Calculated properties

Mo(CO)₆ on Mo(321) with 10.8 preadsorbed NH per nm², slab cell with a surface area of 1.67 nm²
functional: rev-vdW-DF2
q_Bader(ads): -0.21 e
change in work function due to adsorption: 0.40 eV
highest unscaled harmonic adsorbate frequency ω_max: 2043 cm^-1

H* on Al/Ir-terminated IrAl(110) bearing 7.8 H* per nm², slab cell with a surface area of 1.02 nm²
functional: rev-vdW-DF2
q_Bader(ads): -0.20 e
change in work function due to adsorption: -0.09 eV
highest unscaled harmonic adsorbate frequency ω_max: 1965 cm^-1